OFR2 run on CoCu2Ni (C2/m) finished: magnetization M = 0.47 μ_B/atom
r²SCAN+rVV10 run on Na2MnSnS4 (I-4, tetragonal), under biaxial strain of +3% in the (001) plane, other dimensions fixed (remark: doubtful: it relaxed to a cell whose proportions differ from the given one's by over 8%) finished: magnetization M = 0.00 μ_B/atom
LDA run on Ba3CoO6 (C2/m, monoclinic) finished: magnetization M = 0.30 μ_B/atom
r²SCAN run on CuNiGe3O8 (Cm), -1.5% biaxial strain in the (100) plane (remark: doubtful: two programs disagree under PBEsol) finished: magnetization M = 0.23 μ_B/atom
LDA run on HfFe5 (Cmmm) finished: magnetization M = 1.64 μ_B/atom
r²SCAN run on MnTiF6 (manganese hexafluorotitanate) (Fm-3m, cubic), uniaxially strained by -2% along [111] finished: magnetization M = 0.62 μ_B/atom
r²SCAN run on Ca2CoO3 (P-3m1, trigonal), cell parameters taken from Ca2MnO3 finished: magnetization M = 0.50 μ_B/atom
HSEsol run on Ba2V3O9 (P21), +2.25% uniaxial strain along [001], other dimensions held finished: magnetization M = 0.07 μ_B/atom
r²SCAN run on NaCoF6 (R-3, rhombohedral) finished: magnetization M = 0.25 μ_B/atom
HSE03 run on Mg3Pt6CoNi2 (C2/m, monoclinic) (remark: doubtful) finished: magnetization M = 0.45 μ_B/atom
HSE06 run on CuAl2-type iron digermanide, pressure: 6 GPa finished: magnetization M = 0.68 μ_B/atom
r²SCAN+rVV10 run on TiCo2Ni (P4/mmm, tetragonal) (remark: doubtful) finished: magnetization M = 0.45 μ_B/atom